Calculated properties

Task: estimate the transition-state theory on optB88-vdW//r2SCAN+rVV10 result for the reaction MoCp2H2 → C10H11Mo* + H* (by C-H scission; MoCp2H2 = bis(cyclopentadienyl)dihydridomolybdenum) at a full inhibitor layer of acetylacetone (enol) (bound by Hacac → C5H7O2* + ½ H2; 3.3 per nm²) on pristine Mo(110) (surface cell area 1.54 nm², p = 10 Pa) (remark: not checked against measurements; a higher saddle may lie on the way; a product has no bond to the surface, and might desorb; with estimated vibrations).
Answer: log10 of the net rate per site in s⁻¹, ignoring competing reactions (150 °C) -36.2, log10 of the net rate per site in s⁻¹, ignoring competing reactions (250 °C) -29.5 and log10 of the net rate per site in s⁻¹, ignoring competing reactions (350 °C) -24.9

Q: What does non-spin-polarized r2SCAN+rVV10//rev-vdW-DF2 in VASP give for the reaction MoO2Cl2* + Si* → MoO2Cl* + SiCl* on tetragonal MoSi2(110) (remark: the same calculation in rev-vdW-DF2 missed its lab check; these minima needn't be the lowest)?
A: The forward barrier from the local minimum just before the transition state is 0.273 eV and the reverse barrier from the local minimum just after the transition state is 0.023 eV.

Task: estimate the r2SCAN-D4//PBE0-D3(BJ) result for the gas-phase reaction InHEt2 → InHEt + Et (remark: not checked against measurements).
Answer: bond dissociation enthalpy at 298 K 213.1 kJ/mol

Q: What does G0W0@r2SCAN + r2SCAN relaxation energies give for a Bi substitutional on Si in beta-Si₃N₄ (remark: spin-orbit coupling matters here, and is left out; a charge may not be stable; the host's gap may be too narrow; not converged with the cell's size; not checked against measurements)?
A: The transition level above valence band (+1/0) is 2.14 eV and the transition level above valence band (0/-1) is 2.11 eV.

Q: What does harmonic transition-state theory on r2SCAN+rVV10//rev-vdW-DF2 give for the reaction Ni(CH2CHCH2)(Cp)* + H* → Ni(Cp)* + CH3CHCH2* on Ni/Si-terminated NiSi(111) (remark: the same calculation in rev-vdW-DF2 missed its lab check on barriers; the barrier may be far too high, as the path may not begin at the reactant's lowest pose; only an estimate, as no saddle converged)?
A: The log10 of the forward rate constant in s⁻¹ (200 °C, per site at unit coverages) is -1.7, the log10 of the forward rate constant in s⁻¹ (300 °C, per site at unit coverages) is 0.9, the log10 of the forward rate constant in s⁻¹ (400 °C, per site at unit coverages) is 2.8 and the log10 of the backward rate constant in s⁻¹ (300 °C, per site at unit coverages) is -17.4.

Task: estimate the PBEsol result for the 8-formula-unit SrTiO₃ perovskite supercell with 1 C substituted for Ti (stress-free, space group P1, pseudocubic axes a ≤ b ≤ c) (remark: not checked against measurements).
Answer: lattice constant a 3.899 Å, lattice constant b 3.900 Å, lattice constant c 3.911 Å, volume per formula unit 59.45 Å³, mean bond angle at the anions that join octahedra 167.1 degrees and largest deviation of a cell angle from 90° 0.9 degrees

Q: What does r2SCAN (VASP) give for Pd substituting for Al at an intrinsic stacking fault (ISF) on (111) in Al (space group #225)?
A: The relaxation volume (far from the fault) is -3.4 Å³.

Task: estimate the r2SCAN+rVV10 result for the etch step *Sr + *OH + HF(g) + NH3(g) → *Sr-F + H2O(g) + NH3(g) (HF turning OH into H2O, with NH3 as the proton's relay, with its F going to Sr) on hydroxylated tetragonal SrTiO3(001), SrO-ended, with 3.3 OH that bridge two Sr and 3.3 lattice OH per nm² (1.21 nm² cell) (remark: the saddle covers only a later part of the step; the saddle may be that of another motion; the surface is metastable, as it has a lower form).
Answer: Sr-F distance at the transition state (a bond that the reaction forms) 2.35 Å, N-H distance at the transition state (a bond that the reaction forms) 1.14 Å, O-H distance at the transition state (a bond that the reaction forms) 1.52 Å, F-H distance at the transition state (a bond that the reaction breaks) 1.30 Å, N-H distance at the transition state (a bond that the reaction breaks) 1.10 Å and O-Sr distance at the transition state (a bond that the reaction breaks, shorter of two) 2.48 Å